When cubic Cl3 P1 Sr3 in Pm3̄m is calculated with PBEsol's bands and phonons, by Fröhlich's formula, the Fröhlich polaron coupling constant (electron or hole, whichever is larger) is 2.1.

We ran PBEsol's bands and phonons, by Fröhlich's formula on cubic sodium polonide in Fm3̄m and found that its Fröhlich polaron coupling constant (electron or hole, whichever is larger) is 2.0.